Simulation summary

When Hf3AgAu2Zn6 [#71] is calculated with PET-OMat-S (machine-learned potential), the K0 is 112 GPa.

We ran PBEsol on In3RhGa2 [#71] and found that its K0 is 72 GPa.

We ran PBEsol on In2Al2S2TeSe [#6] and found that its K0 is 27 GPa.

When KRbZrClI3Br2 [P1] is calculated with PBEsol, the K0 is 10 GPa.

When BaCa2Mg [#123] is calculated with PBEsol, the K0 is 16 GPa.

When NaIn3P2Se2 [#115] is calculated with PBEsol, the K0 is 44 GPa.

We ran PBEsol on Au2In3 [#164] and found that its K0 is 70 GPa.

We ran PBEsol on Ba4N2HI [#166] and found that its K0 is 38 GPa.

We ran PBEsol on CaCdHgF6 [#44] and found that its K0 is 98 GPa.

We ran PBEsol on Sr2CoIrIn4 [#38] and found that its K0 is 58 GPa.

When Ti2SiN [R3m] is calculated with PBEsol, the K0 is 195 GPa.

We ran MACE-MPA-0 (machine-learned potential) on BeZn2CdSeTe3 [#6] and found that its K0 is 49 GPa.

When PdAuSb2 [#164] is calculated with PBEsol, the K0 is 107 GPa.

We ran PET-OMat-S (machine-learned potential) on AlNiF6 [#148] (remark: doubtful: the cell is unstable against strain in DFT) and found that its K0 is 50 GPa.

We ran PBEsol on La2CaAl [#99] and found that its K0 is 29 GPa.

We ran PET-OMat-S (machine-learned potential) on GaAl6P4As3 [#160] and found that its K0 is 74 GPa.

When MnRhPtAu [#47] is calculated with PBEsol, the K0 is 213 GPa.

When Cu2CdSnTe2S2 [#42] is calculated with PET-OMat-S (machine-learned potential), the K0 is 51 GPa.

When SrSnHgO2Cl2 [#8] is calculated with PBEsol, the K0 is 39 GPa.

We ran MACE-MPA-0 (machine-learned potential) on MgLaGa2 [#123] and found that its K0 is 50 GPa.

When CdAl4As4Te [#160] is calculated with PET-OMat-S (machine-learned potential), the K0 is 59 GPa.

We ran Stillinger-Weber (force field) on Cd2Zn2S3Se [#38] and found that its K0 is 69 GPa.

When ZnSc2HfO6 [#148] is calculated with MACE-MPA-0 (machine-learned potential), the K0 is 113 GPa.

When BaGa2S2Te2 [#66] is calculated with PBEsol, the K0 is 29 GPa.